Simulation summary

When CsMoAsO6 (space group P43) is calculated with r2SCAN with independent particles and HSE06's gap, the IPA optical dielectric constant is 4.98, the ν_d is 13.3, the difference in optical absorption threshold between polarizations is 0.25 eV, the theoretical maximum solar cell efficiency for a film 500 nm thick is 1.5 % and the optical absorption coefficient α at 589 nm is 0.00 per μm.